{"formula": "(001)-oriented As8Ga9N surface", "sg": "No. 1", "xc": "r²SCAN+rVV10", "specific surface energy [J/m2]": 1.02}
{"formula": "(010)-oriented Cu6KNaS4 surface", "sg": "No. 8", "xc": "r²SCAN+rVV10", "specific surface energy [J/m2]": 0.68}
{"formula": "(101)-oriented C3Mo2Sc2 surface", "sg": "No. 12", "xc": "DFT (r2SCAN)", "specific surface energy [J/m2]": 2.18}
{"formula": "(401)-oriented GeK2Te4 surface", "sg": "No. 62", "xc": "DFT (r2SCAN)", "remark": "may be polar", "specific surface energy [J/m2]": 0.23}
{"formula": "HfAl4C4", "sg": "P63mc", "case": "(0001) surface", "xc": "DFT (r2SCAN)", "remark": "may be polar", "specific surface energy [J/m2]": 1.20}
{"formula": "Os4AlSi3", "sg": "P4/mmm", "case": "(111) surface", "xc": "DFT (PBEsol)", "specific surface energy [J/m2]": 2.54}
{"formula": "(01-15)-oriented Bi2Sb2Sn surface", "sg": "No. 164", "xc": "DFT (r2SCAN)", "specific surface energy [J/m2]": 0.30}
{"formula": "(10-12)-oriented AsLaPd surface", "sg": "No. 194", "xc": "DFT (r2SCAN)", "specific surface energy [J/m2]": 0.99}
{"formula": "(001)-oriented AsHf2SiTe2 surface", "sg": "No. 115", "xc": "DFT (r2SCAN)", "specific surface energy [J/m2]": 0.06}
{"formula": "(10-11)-oriented MoO9Te3 surface", "sg": "No. 159", "xc": "r²SCAN+rVV10", "specific surface energy [J/m2]": 0.64}
{"formula": "(0001)-oriented AsCo3Ni4Si13 surface", "sg": "No. 146", "case": "ISPIN = 1", "xc": "DFT (r2SCAN)", "specific surface energy [J/m2]": 1.27}
{"formula": "SiC", "sg": "Pbca", "case": "(310) surface", "observed": "SiC (phase not stated): mean surface energy = 2.8 J/m² (ceramic)", "xc": "DFT (r2SCAN)", "specific surface energy [J/m2]": 2.63}